amorphous InGaZnO4 of low density (5.24 g/cm³), O atom (bonded to 2 In, 1 Ga and 1 Zn; 3.99 Å from the defect) at an O vacancy holding one H (charge +1; as H on metal; the missing O was bonded to 2 Ga and 2 Zn; nearest metals Ga at 1.8 Å, Ga at 1.9 Å, Zn at 2.6 Å, Zn at 3.3 Å and Zn at 3.6 Å) by LAK on r2SCAN geometries (remark: such values missed their lab check; a learned potential made the glass) -> ¹⁷O quadrupole coupling C_Q (eQV_zz/h) 2.87 MHz